First-principles data

Pca2_1 ZrO2:(Gd,Ga) with 6.25% Gd and 6.25% Ga on the cation sublattice and 3.12% charge-compensating V_O on the O sublattice (no applied stress, one SQS realization with cell contents Zr28Gd2Ga2O62) was studied in r²SCAN+rVV10, where its effective coordination number around O equals 3.3 and its average bond length lav of O equals 2.130 Å. the tetragonal polymorph of ZrO2 (P42/nmc) with 12.5% of its cation sites taken by Al and 6.25% by Mo (no applied stress, one SQS realization with cell contents Zr26Al4Mo2O64) was studied in r²SCAN+rVV10 (remark: the tetragonal cell is distorted, and is tetragonal only on average), where its effective coordination number around O equals 2.9 and its average bond length lav of O equals 2.061 Å. Within r²SCAN+rVV10, monoclinic Hf0.5Zr0.5O2, space group P21/c, doped with beryllium (3.12% of cation sites) and containing 1.56% compensating oxygen vacancies (-2% biaxial strain relative to the polar phase's (111) plane, lowest-energy orientation for this phase, one Zr16Hf15BeO63 SQS cell) (remark: the monoclinic phase is strongly distorted) is found to have an effective coordination number around O of 3.1 and an average bond length lav of O of 2.095 Å. Within r²SCAN+rVV10, non-polar orthorhombic (Pbcn) Hf0.5Zr0.5O2 with Ge on 18.8% of the cation sites (stress-free, one quasi-random Hf13Zr13Ge6O64 cell) is found to have an effective coordination number around O of 2.8 and an average bond length lav of O of 2.047 Å. Within r²SCAN+rVV10, monoclinic Hf0.5Zr0.5O2, space group P21/c, doped with dysprosium (12.5% of cation sites) and containing 3.12% compensating oxygen vacancies (no applied stress, one SQS realization with cell contents Hf14Zr14Dy4O62) is found to have an effective coordination number around O of 3.4 and an average bond length lav of O of 2.141 Å. Li and Al co-doped wurtzite ZnO (8.33% and 8.33% of cation sites, respectively) (no applied stress, one SQS realization with cell contents Zn40Li4Al4O48) was studied in r²SCAN+rVV10, where its effective coordination number around O equals 3.8 and its average bond length lav of O equals 1.936 Å. the tetragonal polymorph of ZrO2 (P42/nmc) with 6.25% of its cation sites taken by Si and 6.25% by Ce (no applied stress, one SQS realization with cell contents Zr28Si2Ce2O64) was studied in r²SCAN+rVV10 (remark: the tetragonal cell is distorted, and is tetragonal only on average), where its effective coordination number around O equals 3.0 and its average bond length lav of O equals 2.085 Å. Within r²SCAN+rVV10, Ba-doped, O-deficient tetragonal Hf0.5Zr0.5O2 (P42/nmc) with Ba on 3.12% of cation sites and compensating vacancies on 1.56% of O sites (+1% biaxial strain relative to the polar phase's (111) plane, lowest-energy orientation for this phase, one Zr16Hf15BaO63 SQS cell) (remark: the tetragonal cell is distorted, and is tetragonal only on average) is found to have an effective coordination number around O of 3.4 and an average bond length lav of O of 2.152 Å. Cr-doped polar orthorhombic Hf0.5Zr0.5O2 (Pca2₁) with Cr on 12.5% of cation sites and charge-compensating vacancies on 3.12% of O sites (no applied stress, one SQS realization with cell contents Hf14Zr14Cr4O62) was studied in r²SCAN+rVV10, where its effective coordination number around O equals 3.3 and its average bond length lav of O equals 2.110 Å. Within r²SCAN+rVV10, Y,Sc-codoped t-ZrO2 (P42/nmc) with 3.12% Y and 3.12% Sc on the cation sublattice and 1.56% of O sites vacant for charge compensation (no applied stress, one SQS realization with cell contents Zr30YScO63) is found to have an effective coordination number around O of 3.4 and an average bond length lav of O of 2.161 Å. polar orthorhombic (Pca21) Hf0.5Zr0.5O2 with Y on 6.25% of the cation sites and compensating vacancies on 1.56% of the O sites (clamped to the polar phase's (111) plane at +3% biaxial strain, in its own lowest orientation, one quasi-random Hf15Zr15Y2O63 cell) was studied in r²SCAN+rVV10, where its effective coordination number around O equals 3.3 and its average bond length lav of O equals 2.151 Å. tetragonal (P42/nmc) Hf0.5Zr0.5O2 doped with 12.5 at.% Ce (cation basis) (+2% biaxial strain relative to the polar phase's (111) plane, lowest-energy orientation for this phase, one Hf14Zr14Ce4O64 SQS cell) was studied in r²SCAN+rVV10 (remark: the tetragonal cell is distorted, and is tetragonal only on average), where its effective coordination number around O equals 3.3 and its average bond length lav of O equals 2.159 Å. tetragonal (P42/nmc) Hf0.5Zr0.5O2 with Ga on 18.8% of the cation sites and compensating vacancies on 4.69% of the O sites (stress-free, one quasi-random Hf13Zr13Ga6O61 cell) was studied in r²SCAN+rVV10 (remark: the tetragonal cell is distorted, and is tetragonal only on average), where its effective coordination number around O equals 3.1 and its average bond length lav of O equals 2.086 Å. the antipolar Pbca phase of Hf0.5Zr0.5O2 with Mg substituted on 3.12% of the cation sites and 1.56% of the O sites vacant for charge compensation (-3% biaxial strain relative to the polar phase's (111) plane, lowest-energy orientation for this phase, one Zr16Hf15MgO63 SQS cell) was studied in r²SCAN+rVV10, where its effective coordination number around O equals 3.4 and its average bond length lav of O equals 2.115 Å. Within r²SCAN+rVV10, Er-doped, O-deficient tetragonal Hf0.5Zr0.5O2 (P42/nmc) with Er on 6.25% of cation sites and compensating vacancies on 1.56% of O sites (no applied stress, one SQS realization with cell contents Hf15Zr15Er2O63) is found to have an effective coordination number around O of 3.4 and an average bond length lav of O of 2.158 Å. Within r²SCAN+rVV10, La,Ta co-doped antipolar orthorhombic Pbca HfO2 with 12.5% La and 12.5% Ta on the cation sites (no applied stress, one SQS realization with cell contents Hf24La4Ta4O64) is found to have an effective coordination number around O of 3.2 and an average bond length lav of O of 2.135 Å. Within r²SCAN+rVV10, the antipolar Pbca phase of Hf0.5Zr0.5O2 with Er substituted on 12.5% of the cation sites and 3.12% of the O sites vacant for charge compensation (no applied stress, one SQS realization with cell contents Hf14Zr14Er4O62) is found to have an effective coordination number around O of 3.4 and an average bond length lav of O of 2.144 Å. tetragonal (P42/nmc) ZrO2 with La on 6.25% of the cation sites and Ta on 6.25% of the cation sites (stress-free, one quasi-random Zr28La2Ta2O64 cell) was studied in r²SCAN+rVV10, where its effective coordination number around O equals 3.2 and its average bond length lav of O equals 2.146 Å. polar Pca2₁ HfO2 with cation-site fractions of 12.5% Y and 12.5% Nb (no applied stress, one SQS realization with cell contents Hf24Y4Nb4O64) was studied in r²SCAN+rVV10, where its effective coordination number around O equals 3.3 and its average bond length lav of O equals 2.126 Å. Within r²SCAN+rVV10, monoclinic (P21/c) HfO2 with Al on 6.25% of the cation sites and Nb on 6.25% of the cation sites (clamped to the polar phase's (001) plane at -2% biaxial strain, in its own lowest orientation, one quasi-random Hf28Al2Nb2O64 cell) is found to have an effective coordination number around O of 3.3 and an average bond length lav of O of 2.089 Å. Within r²SCAN+rVV10, tetragonal (P42/nmc) Hf0.5Zr0.5O2 doped with 6.25 at.% Ce (cation basis) (-3% biaxial strain relative to the polar phase's (001) plane, lowest-energy orientation for this phase, one Hf15Zr15Ce2O64 SQS cell) is found to have an effective coordination number around O of 3.3 and an average bond length lav of O of 2.139 Å. Within r²SCAN+rVV10, tetragonal (P42/nmc) Hf0.5Zr0.5O2 with Ga on 6.25% of the cation sites and compensating vacancies on 1.56% of the O sites (clamped to the polar phase's (001) plane at 0% biaxial strain, in its own lowest orientation, one quasi-random Hf15Zr15Ga2O63 cell) (remark: the tetragonal cell is distorted, and is tetragonal only on average) is found to have an effective coordination number around O of 3.1 and an average bond length lav of O of 2.112 Å. monoclinic ZrO2, space group P21/c, with Ga on 3.12% and Ta on 3.12% of cation sites (no applied stress, one SQS realization with cell contents Zr30GaTaO64) was studied in r²SCAN+rVV10, where its effective coordination number around O equals 3.4 and its average bond length lav of O equals 2.133 Å. tetragonal (P42/nmc) ZrO2 with Sc on 9.38% of the cation sites and V on 9.38% of the cation sites (stress-free, one quasi-random Zr26Sc3V3O64 cell) was studied in r²SCAN+rVV10, where its effective coordination number around O equals 2.9 and its average bond length lav of O equals 2.061 Å. tetragonal P42/nmc Hf0.5Zr0.5O2 with V substituting 12.5% of the cation sites and N substituting 6.25% of the anion sites (no applied stress, one SQS realization with cell contents Hf14Zr14V4O60N4) was studied in r²SCAN+rVV10 (remark: the tetragonal cell is distorted, and is tetragonal only on average), where its effective coordination number around O equals 3.1, its average bond length lav of O equals 2.093 Å, its effective coordination number around N equals 1.0 and its average bond length lav of N equals 1.667 Å. Within r²SCAN+rVV10, Pca2_1 ZrO2:(Al,Sc) with 6.25% Al and 6.25% Sc on the cation sublattice and 3.12% charge-compensating V_O on the O sublattice (no applied stress, one SQS realization with cell contents Zr28Al2Sc2O62) (remark: a more distorted form of the stress-free polar phase is lower) is found to have an effective coordination number around O of 3.2 and an average bond length lav of O of 2.114 Å. tetragonal (P42/nmc) HfO2 with In on 6.25% of the cation sites and Ta on 6.25% of the cation sites (stress-free, one quasi-random Hf28In2Ta2O64 cell) was studied in r²SCAN+rVV10, where its effective coordination number around O equals 3.2 and its average bond length lav of O equals 2.121 Å. Er-doped, O-deficient tetragonal Hf0.5Zr0.5O2 (P42/nmc) with Er on 18.8% of cation sites and compensating vacancies on 4.69% of O sites (no applied stress, one SQS realization with cell contents Hf13Zr13Er6O61) was studied in r²SCAN+rVV10 (remark: the tetragonal cell is distorted, and is tetragonal only on average; nearer to cubic than to tetragonal), where its effective coordination number around O equals 3.5 and its average bond length lav of O equals 2.169 Å. Within r²SCAN+rVV10, Sc,Nb co-doped antipolar orthorhombic Pbca ZrO2 with 12.5% Sc and 12.5% Nb on the cation sites (no applied stress, one SQS realization with cell contents Zr24Sc4Nb4O64) is found to have an effective coordination number around O of 3.4 and an average bond length lav of O of 2.128 Å. Within r²SCAN+rVV10, monoclinic Hf0.5Zr0.5O2, space group P21/c, doped with lanthanum (6.25% of cation sites) and containing 1.56% compensating oxygen vacancies (-2% biaxial strain relative to the polar phase's (001) plane, lowest-energy orientation for this phase, one Hf15Zr15La2O63 SQS cell) is found to have an effective coordination number around O of 3.3 and an average bond length lav of O of 2.121 Å. Within r²SCAN+rVV10, the antipolar Pbca phase of Hf0.5Zr0.5O2 with B substituted on 6.25% of the cation sites and 1.56% of the O sites vacant for charge compensation (no applied stress, one SQS realization with cell contents Hf15Zr15B2O63) is found to have an effective coordination number around O of 3.1 and an average bond length lav of O of 2.058 Å. Gd-doped polar orthorhombic Hf0.5Zr0.5O2 (Pca2₁) with Gd on 6.25% of cation sites and charge-compensating vacancies on 1.56% of O sites (+3% biaxial strain relative to the polar phase's (001) plane, lowest-energy orientation for this phase, one Hf15Zr15Gd2O63 SQS cell) was studied in r²SCAN+rVV10, where its effective coordination number around O equals 3.2 and its average bond length lav of O equals 2.149 Å.